formula  system  method  remark  result
gaseous Al(iPr)2⁺  singlet, cation of: diisopropylaluminium  ωB97X-D3(BJ)  -  zero-point energy EZP 5.096 eV
gaseous BHI2⁺  doublet, rearranged, cation of: diiodoborane  ωB97X-D3(BJ)  -  zero-point energy EZP 0.352 eV
gaseous As(OMe)3  name: trimethoxyarsine  ωB97X-D3(BJ)  -  zero-point energy EZP 3.467 eV
gaseous InCl2(OH2)⁺  singlet, cation of: aquadichloroindium  ωB97X-D3(BJ)  -  zero-point energy EZP 0.740 eV; harmonic frequency of the softest vibrational mode 93 cm⁻¹; max. harmonic vib. freq. 3860 cm⁻¹
gaseous Hf(OiPr)4⁻  doublet, anion of: tetraisopropoxohafnium  ωB97X-D3(BJ)  the ion is at best metastable  zero-point energy EZP 10.627 eV
gaseous Si(nPr)⁻  triplet, anion of: propylsilicon  ωB97X-D3(BJ)  -  zero-point energy EZP 2.521 eV
gaseous SiF2(NCO)  name: difluoro(isocyanato)silicon  ωB97X-D3(BJ)  -  zero-point energy EZP 0.541 eV; harmonic frequency of the softest vibrational mode 20 cm⁻¹; max. harmonic vib. freq. 2387 cm⁻¹
gaseous GeCp2⁺  doublet, in loosely held pieces, cation of: bis(cyclopentadienyl)germanium  ωB97X-D3(BJ)  -  zero-point energy EZP 4.516 eV
gaseous Sn(SiMe3)Cl3⁺  doublet, cation of: trichloro(trimethylsilyl)tin  ωB97X-D3(BJ)  -  zero-point energy EZP 3.126 eV
gaseous AlMe2(dmae)⁺  doublet, cation of: (2-dimethylaminoethoxo)dimethylaluminium  ωB97X-D3(BJ)  -  zero-point energy EZP 5.923 eV
gaseous TiMeF3  name: trifluoro(methyl)titanium  ωB97X-D3(BJ)  -  zero-point energy EZP 1.148 eV; harmonic frequency of the softest vibrational mode 124 cm⁻¹; max. harmonic vib. freq. 3151 cm⁻¹
gaseous AlH(NEt2)⁻  singlet, anion of: (diethylamido)hydridoaluminium  ωB97X-D3(BJ)  -  zero-point energy EZP 3.917 eV
gaseous GaMe2(vinyl)⁺  doublet, cation of: dimethyl(vinyl)gallium  ωB97X-D3(BJ)  -  zero-point energy EZP 3.045 eV
gaseous ZrHF2⁻  singlet, anion of: difluorohydridozirconium  ωB97X-D3(BJ)  -  zero-point energy EZP 0.206 eV
gaseous Ti(NH2)⁻  triplet, anion of: amidotitanium  ωB97X-D3(BJ)  -  zero-point energy EZP 0.610 eV
gaseous HfCl2(NMe2)2⁺  doublet, cation of: dichlorobis(dimethylamido)hafnium  ωB97X-D3(BJ)  -  zero-point energy EZP 4.497 eV
gaseous ZnH(NHtBu)⁻  doublet, anion of: (tert-butylamido)hydridozinc  ωB97X-D3(BJ)  the ion is at best metastable  zero-point energy EZP 3.860 eV
gaseous Ti(NMe2)2⁻  doublet, anion of: bis(dimethylamido)titanium  ωB97X-D3(BJ)  -  zero-point energy EZP 4.388 eV
gaseous GeFBr2⁺  singlet, cation of: dibromofluorogermyl radical  ωB97X-D3(BJ)  -  zero-point energy EZP 0.125 eV
gaseous MoCl2Br⁺  triplet, cation of: bromodichloromolybdenum  ωB97X-D3(BJ)  -  zero-point energy EZP 0.095 eV
gaseous Sn(NMe2)⁺  singlet, cation of: (dimethylamido)tin  ωB97X-D3(BJ)  -  zero-point energy EZP 2.235 eV
gaseous GaH(NEtMe)⁻  singlet, anion of: (ethylmethylamido)hydridogallium  ωB97X-D3(BJ)  -  zero-point energy EZP 3.110 eV
gaseous Sb(iPr)Cl2⁻  doublet, anion of: dichloro(isopropyl)antimony  ωB97X-D3(BJ)  -  zero-point energy EZP 2.594 eV
gaseous CaH  name: calcium monohydride  ωB97X-D3(BJ)  -  zero-point energy EZP 0.082 eV; vibrational constant ωe 1324 cm⁻¹
gaseous CrI3⁺  quintet, rearranged, cation of: chromium triiodide  ωB97X-D3(BJ)  -  zero-point energy EZP 0.058 eV
gaseous Zn(allyl)Me⁻  doublet, anion of: (allyl)(methyl)zinc  ωB97X-D3(BJ)  the ion is at best metastable  zero-point energy EZP 2.790 eV
gaseous BF3(NCMe)  name: (acetonitrile)trifluoroboron  ωB97X-D3(BJ)  -  zero-point energy EZP 1.626 eV
gaseous RuCl3(NH2)⁻  quartet, anion of: amidotrichlororuthenium  ωB97X-D3(BJ)  a ground state's spin is unsure  zero-point energy EZP 0.776 eV; harmonic frequency of the softest vibrational mode 55 cm⁻¹; max. harmonic vib. freq. 3705 cm⁻¹
gaseous Ru(CO)4(PH3)⁻  doublet, anion of: tetracarbonyl(phosphine)ruthenium  ωB97X-D3(BJ)  the ion is at best metastable  zero-point energy EZP 1.598 eV
gaseous SiH3(OtBu)  name: (tert-butoxy)silane  ωB97X-D3(BJ)  -  zero-point energy EZP 4.154 eV
gaseous NOI  name: iodooxonitrogen  ωB97X-D3(BJ)  -  zero-point energy EZP 0.167 eV
gaseous Se(OEt)2⁺  doublet, cation of: diethoxoselenium  ωB97X-D3(BJ)  -  zero-point energy EZP 3.867 eV